DFT results

compound  case  functional  remark  initial-state Ga 1s binding-energy shift (relative to its element's mean in the defect-free film) [eV]  initial-state Ga 1s binding-energy shift (relative to the same atom without the defect) [eV]
amorphous Ga-Zn oxide (Ga:Zn = 5:1)  Ga atom (neighbours O at 1.87, 1.89 and 1.94 Å; H at 1.54 Å; nearest metal Ga at 3.04 Å; 1.54 Å from the defect) at an O vacancy with one H 2.0 Å away (charge -1; as H on metal; the missing O was bonded to 3 Ga; the metals nearest to the vacant site are Ga at 1.2 Å, Ga at 1.5 Å, Ga at 2.9 Å, Ga at 3.3 Å and Ga at 3.5 Å)  r2SCAN meta-GGA  not checked against measurements; a learned potential made the glass; metals trap two of the electrons; includes a lasting rearrangement of the glass; without the cell's charged background, about 0.2 eV higher per unit of positive charge; with the core hole its sign may differ  0.09  -0.53